{"compound": "Rh₂NiY₂Si₃", "space_group": "Amm2, #38", "method": "r2SCAN", "unscreened plasma energy of free electrons [eV]": 3.97, "least unscreened plasma energy over polarisations [eV]": 3.41, "lowest plasmon [eV]": 16.67, "plasmonic quality −ε1/ε2 at 633 nm": 0.14, "sunlight absorbed by an opaque piece [%]": 44, "daylight through a 10 nm film [%]": 34}
{"compound": "LaCaGe", "space_group": "P6̄2m, #189", "method": "r2SCAN", "plasma frequency [eV]": 0.87, "rms Fermi velocity [×10⁵ m/s]": 2.13, "resistivity times mean free path [×10⁻¹⁶ Ω m²]": 156, "lowest plasma frequency [eV]": 0.78, "highest plasma frequency [eV]": 0.91, "resistivity times mean free path along best axis [×10⁻¹⁶ Ω m²]": 150}